ordered Hg0.25Mg0.75Te0.25Se0.75 (Amm2, #38) was studied in PBEsol, where its formation energy per atom equals -0.88 eV atom⁻¹.
Within PET-OMat-S (machine-learned potential), L12 PtPd3 (Pm-3m, #221) is found to have a formation energy per atom of -0.04 eV atom⁻¹.
CuTiGe (I4/mmm, #139) was studied in r2SCAN+SOC, where its formation energy per atom equals -0.49 eV atom⁻¹.
Ta2O5 (Cmmm) (started as P2/m) was studied in revTPSS (remark: doubtful: it includes the strain energy of another functional's geometry), where its formation energy per atom equals -2.73 eV atom⁻¹. Experimentally, Ta2O5 (β) has a formation enthalpy of -489 kcal/mol (powder, 298.15 K, combustion bomb calorimetry).
Within HSE06, InMnVBr6 (P312, #149) is found to have a formation energy per atom of -1.21 eV atom⁻¹.
Hf3InN (Pmmm, #47) was studied in SCAN, where its formation energy per atom equals -0.92 eV atom⁻¹.
Within MACE-MPA-0 (machine-learned potential), Ta2WC2Si (I4mm, #107) is found to have a formation energy per atom of -0.17 eV atom⁻¹.
LaZrSbO6 (P312, #149) was studied in revTPSS (remark: doubtful: it includes the strain energy of another functional's geometry), where its formation energy per atom equals -2.72 eV atom⁻¹.